Simulation summary

Q: What does r2SCAN+rVV10 give for a surface O atom (bonded to 2 Si, and to Al of the adsorbate; 0.4 Å below the adsorbate-free surface's top heavy atom) beside intact adsorbed AlMe3 on dried a-SiO$_{2}$ slab with a free OH coverage of 1.4 nm⁻² and strained Si exposed at the surface (adsorbate coverage of 0.69 per nm²) (remark: one small patch, and a learned potential made the glass; the surface is metastable, as it has a lower form; partly dissociated, with a bond stretched by over 18%; at best metastable, as a reacted form is lower)?
A: The shortest O–Si bond length is 1.72 Å, the max. O-Si bond distance is 1.87 Å and the O–Al bond length to the adsorbate is 1.83 Å.